- α-MoB, +1.6% biaxial strain in the (100) plane: DFT (PBEsol) lowest optical phonon at the zone centre (negative if imaginary) 154.4 cm⁻¹